Simulation summary

revPBE predicts that a 2D sheet of As2 Cl2 V1 Zr1 (remark: doubtful: it includes the strain energy of another functional's geometry) has a formation energy from the elements of -0.7 eV per atom.
PET-OMat-S (machine-learned potential) predicts that Br5 K1 Pb2 (space group I4/mcm) has a formation energy from the elements of -1.3 eV per atom.
PBE+D3(BJ) gives S1 Sb2 Te2 (space group R3m) a formation energy from the elements of -0.2 eV per atom.
PBE gives Ge1 S1 Sc2 Te3 (space group Imm2) a formation energy from the elements of -0.9 eV per atom.
PET-OMat-S (machine-learned potential) gives Al6 C10 Hf3 Nb3 (space group P-3m1) a formation energy from the elements of -0.5 eV per atom.
PBEsol predicts that SnCP2H5I3 (space group Amm2) (remark: doubtful: it includes the strain energy of another functional's geometry) has a formation energy from the elements of 0.0 eV per atom.
PW91 gives Ag2 Ge1 Zn1 (space group Fm-3m) a formation energy from the elements of 0.1 eV per atom.
PBE predicts that B1 In1 P1 Sb1 (space group R3m) has a formation energy from the elements of 0.1 eV per atom.
optB88-vdW gives TiTeSe (space group P3m1) a formation energy from the elements of -1.0 eV per atom.
r²SCAN+rVV10 gives Al1 As6 B5 (space group Amm2) (remark: doubtful: it includes the strain energy of another functional's geometry) a formation energy from the elements of 0.4 eV per atom.
PBEsol gives Al6 Ga1 Sb7 (space group R3m) (remark: doubtful: it includes the strain energy of another functional's geometry) a formation energy from the elements of -0.1 eV per atom.
SCAN gives Ge1 S4 Se4 Si1 Sn2 (space group C2) a formation energy from the elements of -0.4 eV per atom.
r²SCAN gives Mo1 Nb1 (space group P2/m) a formation energy from the elements of -0.1 eV per atom.
MACE-MPA-0 (machine-learned potential) gives Na2WSe4 (space group P-62m) a formation energy from the elements of -0.5 eV per atom.
PBE+U predicts that F5 K1 V1 (space group Pmc21) has a formation energy from the elements of -3.2 eV per atom.
PBEsol gives MoAg (space group R-3m) a formation energy from the elements of 0.5 eV per atom.
rev-vdW-DF2 gives Mg1 Pb1 Se2 (space group P-6m2) a formation energy from the elements of -0.6 eV per atom.
PBE+U gives Cr2 O7 Te2 (space group Imma) a formation energy from the elements of -1.5 eV per atom.
PBEsol gives InNbO4 (space group Cmmm) a formation energy from the elements of -2.3 eV per atom.
MACE-MPA-0 (machine-learned potential) predicts that Ge1 Se2 Sn1 (space group Pma2) (remark: doubtful: it includes the strain energy of another functional's geometry) has a formation energy from the elements of -0.3 eV per atom.
PBE predicts that Ca2 In2 O5 (space group Ima2) (remark: doubtful: it includes the strain energy of another functional's geometry) has a formation energy from the elements of -2.1 eV per atom.
PBE+D3 predicts that Cd1 O4 Zn3 (space group P3m1) (remark: doubtful: it includes the strain energy of another functional's geometry) has a formation energy from the elements of -1.3 eV per atom.
r²SCAN gives Cs2HgInBr6 (space group P4/mmm) (remark: doubtful: it includes the strain energy of another functional's geometry) a formation energy from the elements of -1.4 eV per atom.
PET-OMat-S (machine-learned potential) gives Fe3 Ni5 Pt2 (space group C2/m) a formation energy from the elements of -0.1 eV per atom.